1. hexagonal magnesium silicon nitride (MgSiN2) (space group P-6m2, #187): r2SCAN+D3(BJ) density of states N(E) averaged over approximately E_F ± 0.2 eV 0.509 states/eV per atom, mean carrier speed at the Fermi energy 2.052 10⁵ m/s
2. Cd2AsI, atomically thin sheet: PET-OMat-S (machine-learned potential) (remark: without LO-TO splitting) highest-frequency Γ mode without LO–TO splitting 200 cm^-1